Relaxed structures from a DFT study of interstitial H near the interface of amorphous La2O3 on amorphous SiO2

They can include metastable forms and reference structures, such as a clean host or a free molecule. Learned potentials proposed many of the starting structures, and made any amorphous part.

A periodic cell (HLa36O124Si35, net moment 1 μB), relaxed in r2SCAN:
196
Lattice="11 0 0 0 11 0 0 0 26.0342" pbc="T T T"
Si 1.401 3.869 0.002
La 4.85 10.523 0.045
O 4.593 5.709 0.113
O 0.836 8.145 0.343
O 5.694 8.053 0.375
La 1.385 0.831 0.479
O 7.415 10.857 0.597
O 9.976 0.468 0.8
La 8.666 2.981 0.778
O 2.692 3.263 0.815
La 10.468 6.14 0.793
O 0.082 3.5 0.872
O 2.97 10.277 1.126
La 2.882 7.161 1.359
O 6.255 3.432 1.498
H 10.27 8.77 1.514
O 8.844 5.022 2.204
O 9.731 8.545 2.294
O 1.04 6.096 2.544
La 7.142 9.106 2.492
O 5.373 10.529 2.566
La 6.452 5.461 2.655
O 1.3 0.97 2.899
O 8.535 2.052 2.886
O 4.107 5.804 2.938
La 10.066 0.139 3.292
La 6.192 1.717 3.266
La 2.642 3.969 3.261
O 2.702 8.301 3.421
La 3.107 10.605 3.505
O 6.415 7.555 4.017
O 3.922 2.307 4.173
La 0.324 7.579 4.191
La 9.491 3.964 4.295
O 8.095 10.092 4.429
O 6.867 4.19 4.468
O 0.942 3.801 4.836
O 0.414 9.847 4.813
O 10.176 1.698 5.043
La 4.052 7.166 4.983
O 6.394 1.524 5.576
O 3.562 4.991 5.632
O 9.893 5.929 5.597
La 1.355 1.623 5.657
O 3.014 10.726 6.018
La 5.313 3.504 6.138
O 1.783 7.388 6.062
La 7.482 8.455 6.103
La 8.438 0.968 6.381
La 1.443 5.161 6.781
O 5.292 8.145 6.871
La 1.279 9.502 7.045
O 8.733 3.085 7.531
O 7.377 10.293 7.594
O 1.553 2.783 7.65
La 4.861 10.467 7.738
O 10.592 0.2 7.779
La 8.784 5.602 7.837
O 8.87 7.911 7.932
O 6.253 4.933 8.066
O 5.036 1.978 8.246
O 10.907 5.189 8.601
O 2.816 9.712 8.655
O 2.888 5.372 8.857
La 4.828 6.781 9.047
La 10.588 2.689 9.079
La 7.016 2.925 9.24
La 9.284 9.84 9.207
La 3.188 2.916 9.345
O 5.235 9.097 9.78
O 8.87 1.343 10.046
O 8.525 4.53 10.126
La 1.161 5.996 10.457
O 0.182 8.671 10.58
O 1.128 3.613 10.685
O 2.576 1.167 10.835
La 2.709 9.737 10.892
O 6.095 6.554 11.135
O 3.165 7.244 11.139
O 4.136 3.771 11.509
O 8.472 9.818 11.455
O 6.495 2.372 11.558
La 6.33 8.847 11.707
La 8.006 5.334 12.127
La 8.507 1.138 12.25
Si 5.354 3.14 12.401
O 4.736 10.483 12.441
La 1.97 2.536 12.528
O 10.618 6.227 12.629
La 10.263 8.744 12.691
La 4.229 6.07 12.791
O 10.996 1.432 13.044
O 1.526 9.699 13.126
O 5.969 4.404 13.192
O 1.898 5.02 13.171
O 8.819 3.353 13.257
O 4.573 2.045 13.369
O 8.152 7.577 13.369
Si 4.694 0.441 13.713
Si 0.534 5.602 13.817
O 5.643 7.677 13.911
O 9.479 10.678 14.059
O 3.314 0.201 14.54
Si 10.579 0.771 14.48
O 6.08 0.286 14.589
Si 7.099 7.713 14.604
Si 2.029 10.195 14.562
Si 9.43 3.48 14.736
O 10.716 4.496 14.697
O 0.927 6.833 14.874
O 0.849 0.091 15.267
O 9.927 2.038 15.319
O 3.485 6.329 15.413
O 2.487 8.883 15.419
O 7.332 9.108 15.415
O 8.248 4.062 15.704
O 7.392 6.55 15.703
Si 2.191 7.339 15.746
Si 6.667 10.486 15.889
O 5.605 4.727 16.169
Si 7.202 5.103 16.366
Si 4.196 5.383 16.588
O 7.753 0.373 16.701
O 3.072 4.27 16.942
O 5.406 10.206 16.868
O 2.037 7.266 17.362
O 0.917 2.875 17.715
O 4.441 6.368 17.851
O 7.542 5.131 17.963
Si 8.23 1.115 18.05
O 9.84 1.304 18.119
O 7.508 2.556 18.202
Si 2.333 3.508 18.165
Si 3.291 7.385 18.404
Si 5.14 9.843 18.413
O 3.865 8.872 18.501
O 3.351 2.341 18.614
Si 10.703 2.528 18.738
O 9.708 3.805 18.902
Si 8.085 3.915 18.884
O 6.479 9.128 19.03
O 4.787 0.194 19.236
O 7.818 0.307 19.381
O 1.931 4.515 19.38
Si 3.712 1.266 19.764
O 2.84 6.909 19.855
Si 7.548 9.863 20.015
O 2.374 0.487 20.238
O 0.332 2.153 20.192
O 8.989 9.145 20.252
O 7.565 4.055 20.405
Si 2.475 5.497 20.542
Si 1.044 0.968 21.046
O 4.347 2.118 20.991
O 3.806 4.776 21.101
O 10.972 10.774 21.124
O 0.318 8.191 21.215
Si 10.213 9.37 21.319
O 6.752 10.039 21.406
O 1.45 5.902 21.742
Si 4.349 3.474 21.869
Si 7.406 3.806 21.986
Si 1.314 7.452 22.267
O 2.852 8.034 22.294
O 5.832 3.79 22.381
O 1.564 1.494 22.485
O 8.015 2.368 22.462
O 8.058 5.036 22.789
O 9.521 9.381 22.769
Si 6.274 10.045 22.919
O 3.448 3.254 23.197
O 4.724 9.646 23.18
Si 3.841 8.315 23.528
O 6.379 0.532 23.551
Si 2.397 2.102 23.738
O 0.767 7.736 23.76
O 7.155 9.002 23.783
Si 7.564 1.633 23.851
O 4.878 7.15 23.924
Si 8.741 8.685 23.977
O 8.997 7.108 24.055
Si 8.283 5.656 24.265
O 8.803 0.828 24.536
O 3.285 1.195 24.728
O 1.311 2.894 24.675
O 0.909 10.305 24.773
O 7.009 2.692 24.899
O 2.964 8.605 24.874
Si 1.264 8.785 24.962
O 6.893 5.961 25.061
O 9.207 4.796 25.22
Si 5.528 6.784 25.4
O 9.176 9.318 25.398
La 4.864 3.354 25.717
O 1.52 5.438 25.793
Si 8.839 10.852 25.875

A periodic cell (HLa36O124Si35, charge +1), relaxed in r2SCAN:
196
Lattice="11 0 0 0 11 0 0 0 26.0342" pbc="T T T"
Si 1.394 3.918 0.088
O 4.474 5.832 0.075
La 4.873 10.478 0.051
O 5.696 8.132 0.259
O 0.822 8.268 0.257
La 1.337 0.847 0.472
O 7.41 10.852 0.581
O 9.976 0.432 0.808
La 8.754 2.954 0.77
O 2.785 3.384 0.823
La 10.299 6.452 0.873
O 0.167 3.306 0.962
O 2.969 10.303 1.099
La 2.685 7.331 1.328
O 6.163 3.361 1.55
H 4.359 5.553 1.75
O 8.869 4.962 2.238
La 7.221 8.997 2.439
O 5.371 10.602 2.407
O 0.915 6.256 2.546
O 9.468 8.28 2.585
O 4.156 5.668 2.704
O 1.325 0.964 2.922
O 8.642 2.031 2.851
La 6.688 5.301 2.92
La 10.063 0.015 3.298
La 2.691 3.697 3.306
La 6.392 1.518 3.428
O 2.811 8.314 3.407
La 3.161 10.664 3.51
O 4.081 2.132 4.021
O 6.401 7.477 4.036
La 9.716 3.826 4.247
La 0.144 7.54 4.256
O 7.887 10.301 4.319
O 7.082 4.008 4.639
O 1.036 3.578 4.907
O 0.324 9.809 4.926
La 4.051 7.18 4.983
O 10.111 1.594 5.06
O 3.65 4.912 5.421
O 10.075 5.75 5.625
O 6.298 1.414 5.764
La 1.207 1.418 5.902
O 3.004 10.657 5.989
O 1.861 7.317 6.081
La 7.437 8.58 6.07
La 5.354 3.478 6.223
La 8.446 1.031 6.511
La 1.499 5.082 6.767
O 5.262 8.198 6.832
La 1.321 9.356 7.095
O 8.771 3.118 7.579
O 10.639 0.195 7.716
O 8.968 7.957 7.714
O 7.389 10.299 7.656
La 4.863 10.56 7.706
O 1.537 2.774 7.758
La 8.851 5.618 7.76
O 6.298 4.96 8.032
O 5.044 2.041 8.299
O 10.963 5.241 8.587
O 2.788 9.961 8.672
O 2.954 5.384 8.806
La 4.863 6.802 9.062
La 10.588 2.816 9.221
La 9.35 9.824 9.172
La 7.044 2.996 9.293
La 3.195 2.937 9.43
O 5.19 9.142 9.783
O 8.875 1.367 10.037
O 8.615 4.555 10.132
La 1.2 6.085 10.451
O 0.16 8.578 10.493
O 1.169 3.688 10.752
La 2.859 9.829 10.903
O 2.64 1.231 10.961
O 6.168 6.588 11.102
O 3.224 7.272 11.096
O 8.53 9.825 11.408
O 4.18 3.837 11.549
O 6.539 2.444 11.589
La 6.393 8.872 11.682
La 8.068 5.369 12.147
La 8.521 1.146 12.251
Si 5.4 3.207 12.44
O 4.867 10.571 12.411
La 2.002 2.607 12.625
O 10.667 6.261 12.638
La 10.308 8.759 12.661
La 4.268 6.124 12.802
O 0.02 1.45 13.007
O 1.586 9.686 13.082
O 8.859 3.37 13.247
O 6.019 4.479 13.215
O 1.967 5.092 13.184
O 4.628 2.108 13.408
O 8.199 7.628 13.361
Si 4.766 0.496 13.707
Si 0.587 5.639 13.826
O 5.693 7.741 13.88
O 9.519 10.685 14.028
Si 10.618 0.783 14.447
O 3.366 0.207 14.482
Si 2.083 10.199 14.518
O 6.138 0.339 14.6
Si 7.142 7.764 14.598
Si 9.481 3.495 14.724
O 10.791 4.484 14.662
O 0.961 6.853 14.9
O 0.903 0.106 15.21
O 9.97 2.045 15.298
O 3.536 6.348 15.418
O 2.541 8.898 15.389
O 7.364 9.149 15.424
O 8.317 4.109 15.692
O 7.425 6.582 15.676
Si 2.241 7.361 15.751
Si 6.718 10.536 15.902
O 5.666 4.75 16.183
Si 7.262 5.141 16.363
Si 4.25 5.399 16.596
O 7.82 0.417 16.698
O 3.129 4.279 16.943
O 5.454 10.28 16.883
O 2.091 7.301 17.364
O 0.975 2.874 17.741
O 4.49 6.388 17.855
Si 8.278 1.175 18.046
O 7.623 5.19 17.957
O 9.888 1.337 18.156
O 7.574 2.627 18.17
Si 2.383 3.533 18.175
Si 3.347 7.415 18.403
Si 5.178 9.892 18.421
O 3.917 8.903 18.488
O 3.404 2.385 18.666
Si 10.76 2.557 18.775
O 9.776 3.845 18.92
Si 8.155 3.969 18.881
O 6.52 9.181 19.036
O 4.809 0.222 19.268
O 7.808 0.397 19.375
O 1.961 4.565 19.361
Si 3.747 1.298 19.808
O 2.901 6.941 19.857
Si 7.577 9.947 20.005
O 0.377 2.194 20.241
O 9.032 9.26 20.225
O 2.408 0.526 20.291
O 7.629 4.088 20.408
Si 2.501 5.534 20.532
O 4.386 2.139 21.046
Si 1.094 1.023 21.115
O 3.806 4.792 21.122
O 0.324 8.246 21.152
O 0.013 10.839 21.24
Si 10.235 9.432 21.317
O 6.795 10.121 21.405
O 1.459 5.953 21.713
Si 4.388 3.513 21.892
Si 7.449 3.822 21.982
Si 1.313 7.509 22.204
O 2.841 8.111 22.233
O 5.874 3.86 22.377
O 1.653 1.565 22.541
O 8.014 2.367 22.467
O 8.129 5.003 22.838
O 9.512 9.346 22.753
Si 6.28 10.09 22.9
O 4.726 9.696 23.131
O 3.535 3.313 23.262
Si 3.829 8.376 23.462
O 6.378 0.553 23.587
O 0.764 7.804 23.698
Si 2.465 2.177 23.807
O 7.134 9.022 23.762
Si 7.569 1.648 23.863
O 4.844 7.186 23.856
Si 8.714 8.688 23.963
O 8.922 7.112 24.118
Si 8.245 5.645 24.313
O 8.813 0.852 24.552
O 1.368 2.971 24.725
O 0.925 10.404 24.68
O 3.364 1.292 24.832
O 2.965 8.681 24.817
O 7.015 2.704 24.922
Si 1.258 8.879 24.868
O 6.773 5.887 25.018
Si 5.477 6.843 25.336
O 9.153 4.87 25.353
O 9.166 9.315 25.382
La 4.938 3.543 25.698
O 1.358 5.495 25.929
Si 8.84 10.842 25.871

A periodic cell (HLa36O124Si35, charge +1), relaxed in r2SCAN:
196
Lattice="11 0 0 0 11 0 0 0 26.0342" pbc="T T T"
La 4.9 10.408 0.054
O 5.654 7.97 0.284
O 0.915 8.279 0.29
La 1.303 0.776 0.438
H 3.31 4.642 0.537
O 7.396 10.786 0.489
O 2.84 3.778 0.674
O 9.944 0.425 0.77
La 8.805 3.006 0.809
O 0.28 3.213 0.937
La 10.272 6.591 0.884
O 3.002 10.338 1.077
O 6.165 3.308 1.352
La 2.799 7.284 1.427
O 8.815 4.998 2.22
O 5.38 10.616 2.387
O 0.932 6.258 2.518
La 7.219 9.028 2.507
O 9.502 8.366 2.555
La 6.423 5.371 2.679
O 1.248 0.866 2.849
O 8.572 2.047 2.842
O 4.063 5.794 2.857
La 10.03 0.026 3.284
La 6.303 1.629 3.362
La 2.648 3.938 3.361
O 2.785 8.387 3.431
La 3.146 10.714 3.498
O 3.978 2.214 3.933
O 6.381 7.487 4.005
La 0.126 7.567 4.249
La 9.506 3.928 4.3
O 6.857 4.089 4.438
O 7.884 10.255 4.392
O 0.914 3.711 4.875
O 0.245 9.817 4.928
O 10.071 1.649 5.022
La 4.019 7.164 4.964
O 3.534 4.903 5.53
O 9.908 5.86 5.636
O 6.305 1.512 5.676
La 1.171 1.522 5.823
O 2.944 10.748 5.988
O 1.791 7.354 6.062
La 7.423 8.523 6.097
La 5.332 3.535 6.197
La 8.414 0.998 6.455
La 1.425 5.137 6.79
O 5.248 8.19 6.841
La 1.28 9.425 7.07
O 8.716 3.129 7.526
O 7.345 10.307 7.629
O 10.608 0.239 7.721
O 1.492 2.805 7.72
La 4.835 10.537 7.716
La 8.784 5.643 7.835
O 8.893 7.966 7.837
O 6.259 4.966 8.028
O 5.017 2.03 8.27
O 10.909 5.249 8.619
O 2.792 9.863 8.659
O 2.901 5.397 8.825
La 4.82 6.817 9.06
La 10.549 2.799 9.175
La 9.318 9.857 9.19
La 7.007 2.956 9.266
La 3.162 2.941 9.387
O 5.19 9.139 9.783
O 8.845 1.361 10.028
O 8.56 4.526 10.128
La 1.179 6.068 10.464
O 0.162 8.632 10.526
O 1.136 3.665 10.724
O 2.61 1.216 10.905
La 2.798 9.806 10.898
O 6.135 6.581 11.104
O 3.202 7.272 11.106
O 8.5 9.833 11.425
O 4.158 3.813 11.521
O 6.513 2.413 11.573
La 6.364 8.868 11.687
La 8.033 5.355 12.139
La 8.506 1.147 12.252
Si 5.372 3.181 12.416
O 4.812 10.54 12.424
La 1.982 2.588 12.582
O 10.647 6.257 12.636
La 10.288 8.761 12.67
La 4.253 6.108 12.791
O 0.009 1.438 13.013
O 1.567 9.69 13.097
O 8.848 3.366 13.245
O 5.993 4.45 13.197
O 1.944 5.078 13.162
O 4.597 2.088 13.39
O 8.18 7.604 13.353
Si 4.737 0.479 13.71
Si 0.572 5.63 13.818
O 5.676 7.715 13.889
O 9.498 10.687 14.038
O 3.35 0.204 14.511
Si 10.604 0.777 14.454
Si 2.066 10.196 14.534
O 6.122 0.329 14.589
Si 7.13 7.745 14.592
Si 9.473 3.49 14.72
O 10.779 4.481 14.663
O 0.954 6.841 14.894
O 0.881 0.096 15.227
O 9.961 2.044 15.301
O 3.525 6.334 15.409
O 2.527 8.889 15.396
O 7.364 9.139 15.401
O 8.308 4.101 15.69
O 7.42 6.577 15.686
Si 2.232 7.349 15.745
Si 6.723 10.526 15.881
O 5.661 4.737 16.174
Si 7.255 5.131 16.361
Si 4.249 5.394 16.586
O 7.83 0.407 16.671
O 5.475 10.26 16.881
O 3.126 4.282 16.955
O 2.091 7.287 17.361
O 0.962 2.907 17.763
O 4.501 6.391 17.837
Si 8.291 1.153 18.024
O 7.616 5.166 17.957
O 9.899 1.332 18.14
O 7.572 2.597 18.164
Si 2.399 3.512 18.178
Si 3.354 7.41 18.388
Si 5.201 9.867 18.416
O 3.925 8.897 18.48
O 3.403 2.32 18.596
Si 10.756 2.544 18.79
Si 8.136 3.942 18.88
O 9.755 3.817 18.97
O 6.533 9.146 19.042
O 4.844 0.198 19.267
O 7.838 0.355 19.346
O 2.048 4.499 19.425
Si 3.766 1.274 19.767
O 2.916 6.93 19.843
Si 7.607 9.913 19.993
O 0.384 2.15 20.245
O 9.059 9.219 20.212
O 2.439 0.504 20.28
O 7.564 4.067 20.395
Si 2.587 5.523 20.547
O 4.407 2.159 20.975
Si 1.118 0.978 21.104
O 3.946 4.843 21.112
O 0.336 8.177 21.164
O 0.056 10.776 21.222
Si 10.26 9.378 21.309
O 6.844 10.11 21.403
O 1.554 5.92 21.744
Si 4.433 3.506 21.851
Si 7.487 3.753 21.966
Si 1.354 7.478 22.216
O 2.864 8.13 22.215
O 8.108 2.294 22.365
O 5.917 3.738 22.446
O 1.678 1.508 22.538
O 9.529 9.311 22.74
O 8.179 4.914 22.831
Si 6.303 10.123 22.889
O 4.75 9.721 23.104
O 3.517 3.32 23.182
Si 3.872 8.385 23.43
O 6.395 0.611 23.538
O 0.816 7.767 23.715
Si 7.707 1.581 23.777
Si 2.486 2.176 23.774
O 4.9 7.195 23.792
O 7.149 9.089 23.797
Si 8.716 8.673 23.948
O 8.851 7.089 24.032
Si 8.26 5.603 24.291
O 8.875 0.673 24.429
O 0.975 10.359 24.65
O 1.37 2.969 24.67
O 3.412 1.371 24.841
O 7.286 2.698 24.838
O 3.033 8.666 24.803
Si 1.326 8.839 24.88
O 6.747 5.774 24.956
Si 5.444 6.744 25.279
La 5.177 3.445 25.401
O 9.189 4.917 25.369
O 9.212 9.229 25.389
O 1.164 5.538 25.784
Si 8.846 10.775 25.829
O 4.425 5.675 25.938
Si 1.284 3.985 25.983

A periodic cell (HLa36O124Si35, charge -1), relaxed in r2SCAN:
196
Lattice="11 0 0 0 11 0 0 0 26.0342" pbc="T T T"
Si 1.316 3.761 0.035
O 5.605 8.154 0.132
O 0.945 8.157 0.214
La 1.295 0.701 0.519
O 7.396 10.701 0.472
O 9.929 0.356 0.849
La 8.713 2.958 0.848
O 2.72 3.329 0.812
La 10.426 6.388 0.843
O 0.115 3.112 0.918
O 2.999 10.14 1.057
La 2.92 7.516 1.481
O 6.139 3.484 1.587
O 5.338 0.093 2.168
O 8.926 4.945 2.272
O 1.053 6.157 2.481
La 7.047 9.129 2.493
O 9.398 8.422 2.588
O 1.234 0.598 2.94
La 6.612 5.519 2.869
O 4.21 6.034 2.922
H 4.703 8.697 2.915
O 8.598 2.029 2.954
La 2.755 4.27 3.204
La 3.294 10.604 3.385
La 9.975 10.942 3.352
La 6.327 1.748 3.499
O 2.283 8.477 3.553
La 0.077 7.545 4.22
O 6.633 7.499 4.204
O 7.648 10.457 4.245
O 3.772 2.402 4.256
La 9.658 3.896 4.303
O 6.905 4.131 4.553
O 1.043 3.954 4.742
O 10.391 1.649 5.037
La 4.052 7.424 4.972
O 10.28 9.491 5.364
La 1.654 1.789 5.466
O 3.652 5.207 5.596
O 9.893 5.854 5.654
O 6.408 1.619 5.817
O 2.939 10.686 5.853
La 7.724 8.562 6.023
La 5.304 3.62 6.237
O 1.725 7.49 6.155
La 8.588 0.971 6.37
La 1.505 5.261 6.783
O 5.364 8.245 6.858
La 1.218 9.611 6.995
O 1.684 2.828 7.571
O 8.846 3.033 7.56
O 7.482 10.379 7.628
La 4.94 10.476 7.715
La 8.809 5.573 7.854
O 10.596 0.282 7.974
O 6.265 4.891 8.083
O 8.704 7.852 8.06
O 5.041 1.968 8.334
O 10.968 5.223 8.601
O 2.82 9.804 8.602
O 2.963 5.409 8.841
La 10.691 2.59 9.024
La 4.903 6.818 8.986
La 7.085 2.835 9.23
La 9.269 9.824 9.237
La 3.228 2.947 9.349
O 5.257 9.143 9.763
O 8.916 1.363 10.114
O 8.508 4.525 10.126
La 1.187 6.014 10.433
O 0.202 8.645 10.597
O 1.165 3.631 10.68
O 2.575 1.183 10.838
La 2.73 9.759 10.833
O 6.117 6.58 11.124
O 3.203 7.282 11.119
O 4.164 3.783 11.528
O 8.49 9.824 11.493
O 6.529 2.381 11.57
La 6.348 8.858 11.698
La 8.031 5.328 12.105
La 8.543 1.148 12.285
Si 5.387 3.151 12.409
O 4.755 10.499 12.416
La 1.991 2.554 12.514
O 10.648 6.223 12.636
La 4.26 6.088 12.743
La 10.301 8.739 12.698
O 0.033 1.429 13.063
O 1.569 9.699 13.122
O 6.002 4.415 13.199
O 1.946 5.038 13.159
O 8.861 3.367 13.281
O 4.606 2.052 13.378
O 8.188 7.567 13.379
Si 4.726 0.445 13.693
Si 0.58 5.603 13.809
O 5.675 7.686 13.916
O 9.53 10.668 14.095
O 6.128 0.276 14.55
Si 10.63 0.766 14.497
O 3.37 0.186 14.55
Si 7.132 7.712 14.604
Si 2.08 10.187 14.556
Si 9.492 3.486 14.748
O 10.791 4.484 14.7
O 0.973 6.83 14.872
O 0.907 0.085 15.277
O 9.98 2.04 15.336
O 3.536 6.302 15.395
O 2.542 8.869 15.411
O 7.373 9.107 15.42
O 8.331 4.086 15.734
O 7.418 6.561 15.724
Si 2.248 7.323 15.73
Si 6.718 10.499 15.859
O 5.676 4.697 16.178
Si 7.263 5.109 16.385
O 7.81 0.414 16.635
Si 4.259 5.358 16.564
O 3.138 4.242 16.93
O 5.466 10.244 16.86
O 2.099 7.24 17.348
O 0.981 2.834 17.724
O 4.514 6.356 17.815
Si 8.284 1.14 17.992
O 7.606 5.146 17.989
O 9.893 1.302 18.116
O 7.573 2.583 18.168
Si 2.393 3.487 18.154
Si 3.362 7.362 18.376
Si 5.185 9.842 18.392
O 3.919 8.858 18.461
O 3.418 2.341 18.638
Si 10.764 2.512 18.753
O 9.775 3.796 18.918
Si 8.151 3.917 18.896
O 6.515 9.117 19.013
O 4.823 0.173 19.238
O 7.827 0.323 19.296
O 1.965 4.51 19.345
Si 3.751 1.242 19.776
O 2.944 6.864 19.827
Si 7.603 9.884 19.948
O 9.051 9.176 20.132
O 2.404 0.46 20.212
O 0.379 2.13 20.214
O 7.633 4.015 20.425
Si 2.522 5.471 20.517
O 4.375 2.064 21.027
Si 1.1 0.938 21.064
O 3.808 4.706 21.109
O 0.323 8.156 21.081
O 0.019 10.752 21.146
Si 10.241 9.345 21.243
O 6.88 10.113 21.361
O 1.481 5.902 21.687
Si 4.367 3.425 21.901
Si 7.433 3.771 22.008
O 2.835 8.103 22.127
Si 1.327 7.466 22.158
O 5.853 3.78 22.373
O 1.67 1.434 22.492
O 8.017 2.339 22.515
O 9.514 9.27 22.668
O 8.088 4.973 22.844
Si 6.322 10.055 22.843
O 4.759 9.671 22.954
O 3.489 3.212 23.244
Si 3.852 8.374 23.339
O 6.394 0.504 23.557
O 0.788 7.773 23.644
O 4.861 7.176 23.707
O 7.163 8.983 23.706
Si 2.454 2.036 23.792
Si 7.56 1.609 23.909
Si 8.741 8.638 23.915
O 8.93 7.061 24.07
Si 8.207 5.624 24.323
O 8.825 0.822 24.561
O 1.326 2.766 24.704
O 3.007 8.706 24.684
O 0.911 10.335 24.684
O 3.369 1.163 24.794
Si 1.315 8.817 24.839
O 6.949 2.623 24.975
O 6.729 5.899 24.985
Si 5.404 6.848 25.236
O 9.249 9.277 25.297
O 9.082 4.837 25.377
La 4.884 3.608 25.784
O 1.185 5.3 25.754
Si 8.852 10.766 25.851
O 4.369 5.856 25.963
La 4.907 10.541 25.988

A periodic cell (HLa36O124Si35, charge +1), relaxed in HSE06:
196
Lattice="11 0 0 0 11 0 0 0 26.0342" pbc="T T T"
Si 1.427 3.8 0.042
La 4.8 10.456 0.018
O 4.593 5.764 0.071
O 0.859 8.068 0.341
O 5.638 8.132 0.263
La 1.29 0.796 0.474
O 7.331 10.855 0.557
O 9.903 0.414 0.847
La 8.634 2.944 0.776
O 0.078 3.419 0.85
La 10.472 6.074 0.798
O 2.722 3.197 0.86
O 2.955 10.38 1.11
La 2.848 7.051 1.397
O 6.131 3.302 1.52
H 10.155 8.733 1.528
O 8.819 4.962 2.186
O 9.645 8.461 2.306
La 7.085 9.086 2.456
O 5.328 10.588 2.458
O 1.008 6.036 2.565
La 6.465 5.356 2.749
O 1.249 0.902 2.899
O 8.568 2.067 2.866
O 4.109 5.722 2.932
La 10.026 0.103 3.341
La 6.292 1.599 3.419
La 2.696 3.853 3.35
O 2.732 8.275 3.406
La 3.064 10.616 3.501
O 6.387 7.52 3.972
O 4.044 2.221 4.087
La 0.3 7.523 4.2
La 9.556 3.908 4.265
O 7.92 10.184 4.305
O 6.937 4.148 4.531
O 0.329 9.751 4.82
O 0.971 3.663 4.897
La 4.021 7.112 4.964
O 10.084 1.659 5.082
O 3.556 4.909 5.606
O 9.994 5.835 5.596
O 6.408 1.521 5.696
La 1.21 1.551 5.847
O 1.791 7.327 6.034
O 2.939 10.75 5.99
La 7.362 8.564 6.08
La 5.344 3.514 6.194
La 8.459 1.021 6.56
La 1.427 5.121 6.793
O 5.202 8.206 6.828
La 1.302 9.425 7.03
O 8.709 3.13 7.576
O 7.301 10.307 7.616
La 4.812 10.528 7.741
O 10.559 10.998 7.654
O 1.421 2.791 7.77
La 8.78 5.619 7.769
O 8.745 7.904 7.817
O 6.259 4.961 8.052
O 4.985 2.046 8.264
O 10.894 5.282 8.614
O 2.761 9.884 8.675
O 2.891 5.417 8.836
La 4.814 6.801 9.069
La 9.278 9.751 9.169
La 10.511 2.921 9.274
La 6.981 2.981 9.266
La 3.134 2.953 9.392
O 5.152 9.15 9.801
O 8.848 1.372 9.997
O 8.569 4.516 10.132
La 1.166 6.121 10.46
O 0.033 8.512 10.494
O 1.143 3.709 10.749
O 2.621 1.236 10.91
La 2.862 9.841 10.9
O 6.118 6.579 11.097
O 3.191 7.278 11.121
O 8.459 9.822 11.404
O 4.147 3.807 11.517
O 6.498 2.406 11.557
La 6.355 8.85 11.693
La 8.01 5.35 12.129
La 8.504 1.146 12.197
Si 5.362 3.173 12.405
O 4.838 10.54 12.43
La 1.985 2.603 12.585
O 10.666 6.263 12.644
La 10.251 8.743 12.645
La 4.235 6.096 12.79
O 0.006 1.475 12.989
O 1.535 9.68 13.051
O 8.819 3.366 13.219
O 5.984 4.448 13.169
O 1.946 5.064 13.209
O 8.167 7.585 13.349
O 4.591 2.085 13.384
Si 4.721 0.479 13.713
Si 0.564 5.622 13.835
O 5.671 7.689 13.869
O 9.491 10.7 13.961
Si 10.583 0.788 14.408
O 3.306 0.198 14.457
Si 2.026 10.186 14.491
O 6.07 0.333 14.632
O 10.741 4.474 14.65
Si 7.116 7.732 14.588
Si 9.438 3.485 14.696
O 0.931 6.817 14.927
O 0.847 0.089 15.182
O 9.92 2.034 15.266
O 3.509 6.35 15.426
O 2.482 8.886 15.361
O 7.335 9.14 15.371
O 8.269 4.097 15.66
O 7.405 6.577 15.692
Si 2.209 7.354 15.755
Si 6.674 10.502 15.899
O 5.636 4.756 16.18
Si 7.235 5.126 16.358
Si 4.219 5.397 16.598
O 7.769 0.368 16.72
O 3.102 4.274 16.943
O 5.419 10.191 16.871
O 2.071 7.317 17.369
O 0.958 2.848 17.731
O 7.608 5.139 17.947
O 4.455 6.375 17.863
Si 8.262 1.123 18.055
O 9.872 1.302 18.129
O 7.557 2.571 18.194
Si 2.365 3.507 18.164
Si 3.316 7.397 18.419
Si 5.169 9.847 18.421
O 3.903 8.874 18.542
O 3.394 2.355 18.624
Si 10.743 2.515 18.757
O 9.759 3.799 18.914
Si 8.141 3.924 18.876
O 6.52 9.142 19.014
O 4.821 0.203 19.232
O 7.84 0.33 19.391
O 1.947 4.517 19.369
Si 3.75 1.273 19.763
O 2.855 6.902 19.86
Si 7.571 9.88 20.006
O 2.415 0.496 20.243
O 0.364 2.137 20.217
O 9.013 9.178 20.258
O 7.62 4.065 20.399
Si 2.476 5.493 20.536
O 4.38 2.118 20.998
Si 1.094 0.96 21.066
O 3.781 4.759 21.127
O 0.304 8.179 21.218
O 0.027 10.766 21.166
Si 10.231 9.38 21.327
O 6.748 10.035 21.383
O 1.453 5.902 21.734
Si 4.375 3.472 21.869
Si 7.429 3.834 21.974
O 5.854 3.839 22.348
Si 1.311 7.448 22.253
O 2.832 8.069 22.269
O 1.642 1.462 22.512
O 8.007 2.401 22.501
O 8.078 5.06 22.788
O 9.537 9.381 22.778
Si 6.285 10.027 22.894
O 3.525 3.221 23.233
O 4.733 9.648 23.182
O 6.409 0.5 23.542
Si 3.828 8.326 23.491
O 7.156 8.955 23.729
Si 2.469 2.071 23.765
O 0.795 7.705 23.761
Si 7.529 1.649 23.864
O 4.85 7.138 23.856
Si 8.74 8.679 23.965
O 9.021 7.11 24.093
Si 8.279 5.671 24.266
O 8.781 0.902 24.597
O 1.375 2.851 24.7
O 3.355 1.189 24.788
O 0.897 10.253 24.816
O 6.899 2.666 24.917
O 2.984 8.614 24.863
O 6.87 5.992 25.027
Si 1.278 8.737 24.973
O 9.151 4.788 25.247
Si 5.513 6.835 25.329
O 9.122 9.338 25.387
La 4.851 3.504 25.724
O 1.551 5.367 25.853
Si 8.775 10.855 25.882
